First-principles data

- Mn6GaGe (P-6m2): DFT (r2SCAN) volume 14.2 Å³ per atom
- Pd3Pt3Sc2 (Pmmm, orthorhombic): LAK volume 16.6 Å³ per atom